formula	symmetry	system	theory	remark	result
24R-SiC	R3m	Ga substituting for Si (site 3 of 8), 12.5% Ga	rev-vdW-DF2	doubtful	total magnetic moment per cell 0.152 Bohr magnetons; maximum local spin moment 0.061 Bohr magnetons
tetragonal KReO4	I4_1/a	neutral Vac_Re, periodic cell with 24 atoms	DFT-r2SCAN	-	total magnetic moment per cell 3 Bohr magnetons; maximum local spin moment 0.562 Bohr magnetons
tetragonal Sc2GaAlN4	I-4	neutral Vac_Al, periodic cell with 32 atoms	DFT-r2SCAN	-	total magnetic moment per cell 1 Bohr magnetons; maximum local spin moment 0.196 Bohr magnetons
antifluorite Mg2Ge	-	Co_Mg, 1 out of 32	DFT-PBEsol	doubtful: the moment doesn't fit the electron count, so bands are partly filled on this k-mesh	total magnetic moment per cell 2.526 Bohr magnetons; maximum local spin moment 1.790 Bohr magnetons
rhombohedral RaB2SnO6	R-3	P_O, 1 out of 18	DFT-PBEsol	doubtful: the cell isn't fully relaxed	total magnetic moment per cell 1 Bohr magnetons; maximum local spin moment 0.304 Bohr magnetons
tetragonal BaMgPF	P4/nmm	neutral Vac_Mg, periodic cell with 64 atoms	DFT-PBEsol	-	total magnetic moment per cell 1.941 Bohr magnetons; maximum local spin moment 0.217 Bohr magnetons
orthorhombic Cu2ZnSiS4	-	Ni_Cu, 1 out of 8	DFT-PBEsol	-	total magnetic moment per cell 1 Bohr magnetons; maximum local spin moment 0.617 Bohr magnetons
orthorhombic Sr3MnN3	Cmcm	neutral Vac_N (site 2 of 2), periodic cell with 28 atoms	r2SCAN+rVV10	-	total magnetic moment per cell 1 Bohr magnetons; maximum local spin moment 2.819 Bohr magnetons
CsCu3S2	P-3m1	As substituting for S, 1 in 12	WC	doubtful: the moment doesn't fit the electron count, so bands are partly filled on this k-mesh	total magnetic moment per cell 0.555 Bohr magnetons; maximum local spin moment 0.152 Bohr magnetons
α-Zn3V2O8	-	Br_O (4-fold site), 1 out of 16	TASK	-	total magnetic moment per cell 0.993 Bohr magnetons; maximum local spin moment 1.038 Bohr magnetons
cubic Fr2AgSbCl6	Fm-3m	neutral Cl_i, periodic cell with 30 atoms	DFT-PBEsol	doubtful: the moment doesn't fit the electron count, so bands are partly filled on this k-mesh	total magnetic moment per cell 0.690 Bohr magnetons; maximum local spin moment 0.368 Bohr magnetons
monoclinic Y4Sc3InN8	P2/m	neutral Vac_Sc (site 1 of 2), periodic cell with 32 atoms	BEEF-vdW	doubtful: the moment doesn't fit the electron count, so bands are partly filled on this k-mesh	total magnetic moment per cell 2.769 Bohr magnetons; maximum local spin moment 0.265 Bohr magnetons
M-YTaO4	-	Pd_Y, 1 out of 4	DFT-PBEsol	-	total magnetic moment per cell 1 Bohr magnetons; maximum local spin moment 0.568 Bohr magnetons
beta1-Cu3Al	Fm-3m	Cr substituting for Cu (next to 4 Al and 4 Cu), 1 in 24	r2SCAN+rVV10	doubtful	total magnetic moment per cell 3.496 Bohr magnetons
FrIBrCl	R3m	neutral Cl interstitial, 32-atom cell	DFT-PBEsol	-	total magnetic moment per cell 1 Bohr magnetons; maximum local spin moment 0.383 Bohr magnetons
Rb2GeClBr3	Immm	neutral Cl vacancy, 35-atom cell	SOGGA	doubtful	total magnetic moment per cell 0.332 Bohr magnetons; maximum local spin moment 0.044 Bohr magnetons
orthorhombic LaInOSe2	Aem2	neutral Vac_La, periodic cell with 30 atoms	DFT-PBEsol	doubtful	total magnetic moment per cell 0.265 Bohr magnetons; maximum local spin moment 0.033 Bohr magnetons
cubic Mo6CoAg	Pm-3	neutral Co_Ag, periodic cell with 32 atoms	DFT-PBEsol	doubtful	total magnetic moment per cell 6.534 Bohr magnetons
orthorhombic BaTiO3	Amm2	Ru_Ti, 1 out of 6	DD-RSH-CAM	-	total magnetic moment per cell 2 Bohr magnetons; maximum local spin moment 1.619 Bohr magnetons
monoclinic K2YBiS4	P2/m	neutral Y_i, periodic cell with 32 atoms	DFT-PBEsol	-	total magnetic moment per cell 1 Bohr magnetons; maximum local spin moment 0.257 Bohr magnetons
rhombohedral Mg2Cr3GaS8	R-3m	neutral Mg_Cr, periodic cell with 28 atoms	DFT-r2SCAN	not the ground state	total magnetic moment per cell 14 Bohr magnetons; maximum local spin moment 2.888 Bohr magnetons
monoclinic Na5NpO6	C2/m	neutral Vac_Na (site 2 of 3), periodic cell with 36 atoms	TASK	-	total magnetic moment per cell 0.991 Bohr magnetons; maximum local spin moment 0.096 Bohr magnetons
LaSe2	Pma2	As substituting for Se (site 4 of 4), 1 in 16	TASK	doubtful	total magnetic moment per cell 0.332 Bohr magnetons; maximum local spin moment 0.050 Bohr magnetons
trigonal Rb2KAt3	P-3m1	neutral Vac_K, periodic cell with 24 atoms	DFT (LDA)	doubtful: the moment doesn't fit the electron count, so bands are partly filled on this k-mesh	total magnetic moment per cell 0.898 Bohr magnetons; maximum local spin moment 0.137 Bohr magnetons
chalcopyrite AgGaS2	I-42d	Mo substituting for Ga, 1 in 10	DFT-PBEsol	-	total magnetic moment per cell 1 Bohr magnetons; maximum local spin moment 0.563 Bohr magnetons
In3GaSe4	P-6m2	Sb substituting for Se (site 1 of 4), 1 in 24	DSH	doubtful	total magnetic moment per cell 1 Bohr magnetons
tetragonal Rb2CrH5	P4/mmm	neutral Vac_Rb, periodic cell with 32 atoms	WC	not the ground state	total magnetic moment per cell 11 Bohr magnetons; maximum local spin moment 2.536 Bohr magnetons
zircon-type ZrSiO4	-	Ir_Zr, 1 out of 6	DFT (LDA)	-	total magnetic moment per cell 1 Bohr magnetons; maximum local spin moment 0.634 Bohr magnetons
orthorhombic Sr3SiO	Imma	Sb_Si, 1 out of 8	DFT-PBEsol	doubtful	total magnetic moment per cell 0.239 Bohr magnetons; maximum local spin moment 0.005 Bohr magnetons
rhombohedral In2Ga3Al2P7	R3m	Ge_Al (site 1 of 2), 16.7% Ge doping	TM	doubtful	total magnetic moment per cell 0.250 Bohr magnetons; maximum local spin moment 0.039 Bohr magnetons
pyrite-type MgO2	-	Br_Mg, 1 out of 8	r2SCAN+SOC	-	total magnetic moment per cell 2.968 Bohr magnetons; maximum local spin moment 1.053 Bohr magnetons; max. abs. orbital moment on a single atom 0.029 Bohr magnetons
cubic TiPdPb	F-43m	Ga_Pb, 1 out of 8	r2SCAN+rVV10	doubtful	total magnetic moment per cell 0.000 Bohr magnetons; maximum local spin moment 0.000 Bohr magnetons